Computed values

| formula | space group | functional | magnetic moment per atom [Bohr magnetons per atom] |
|---|---|---|---|
| alpha-Na2IrO3 | - | DFT-r2SCAN | 0.17 |
| ZrCoNiSi2 | I-4m2 | DFT-PBE | 0.19 |